Simulation summary

## Pnma TiSi(001) on P-4m2 AlInP2(100) [zincblende (110)]
r²SCAN+rVV10 results
remark: this method failed a lab check: work of separation
work per unit area to separate the interface into two free surfaces: 1.42 J/m²

## In0.625Al0.375As0.8125P0.1875/InP on InP(001)
HSE06 + SOC results
conduction band offset of the second layer with respect to the first layer: -0.125 eV
valence band offset of the first layer with respect to the second layer: 0.183 eV
calculated energy gap of the first layer: 1.326 eV
calculated energy gap of the second layer: 1.384 eV

## cubic CsPbF3(110) with a GaSe(0001) (P6_3/mmc) overlayer
r²SCAN+rVV10 with HSE06 band edges results
valence band offset of the film with respect to the substrate: -0.60 eV

## Rh3Te2/β-Ga2O3(100)
r²SCAN with HSE06 band edges results
remark: this method failed its lab check
n-type Schottky barrier: 0.87 eV
p-type Schottky barrier: 3.32 eV

## Pb(111) coating on AlF3(01−12)
r²SCAN+rVV10 results
equilibrium interfacial distance d_0: 2.82 angstrom

## Al substituting for Ge at the NiGe(001)/Ge(001) interface, at a coverage of 1.03 × 10¹⁴ atoms cm⁻²
HSE06 results
remark: the contact is strongly strained; this method puts another site lower; an idealized interface; the same calculation in r2SCAN failed its lab check
energy on the substitutional site in the interior of Ge relative to the main interface site: 0.93 eV
energy at the substitutional site in the third Ge atomic layer relative to the main interface site: 0.49 eV
E(Ge site, NiGe atomic layer 3) − E(main interface site): 0.00 eV
relative energy (Ge-site substitution in the 6th NiGe atomic layer vs. main interfacial site): -0.06 eV
substitutional impurity energy on the germanium site in the bulk region of NiGe, referenced to the principal interface site: 0.03 eV

## N substituting for Si at the NiSi2(110)/Si(110) interface, at a coverage of 1.59 × 10¹⁴ atoms cm⁻²
r2SCAN results
remark: another sort of site lies lower; a lone dopant may differ; an idealized interface; this method failed its lab check
relative energy of the interface interstitial (main interface site as zero): -1.02 eV
ΔE (main interface site → interstitial site in bulk NiSi2): 1.10 eV
substitutional impurity energy on the silicon site in the bulk region of NiSi2, referenced to the principal interface site: 1.55 eV

## Pnma GeS(100) on P21/c La2SiO5(010)
r²SCAN+rVV10 with HSE06 band edges results
valence band offset of the film with respect to the substrate: 2.30 eV
conduction band offset of the film with respect to the substrate: -2.25 eV

## Sc3Si5/Si(110), with Ag segregated at the interface
r2SCAN results
interfacial energy σ: 0.83 J/m²

## Fm-3m NiO(100) on F-43m GaSb(100)
r²SCAN+rVV10 with HSE06 band edges results
valence band offset of the film with respect to the substrate: -2.45 eV
conduction band offset of the film with respect to the substrate: 1.57 eV

## Ba0.5Ca0.5Zr0.75Ti0.25O3/La0.5Y0.5LuO3 on PrScO3(001)
a dielectric-dependent hybrid + SOC results
remark: this method failed a lab check: barrier for electrons
conduction band offset of the second layer with respect to the first layer: 2.457 eV

## P3121 BaZnO2(10-10) on P3m1 CuScS2(11-20)
r²SCAN+rVV10 with HSE06 band edges results
valence band offset of the film with respect to the substrate: -1.57 eV
conduction band offset of the film with respect to the substrate: 0.56 eV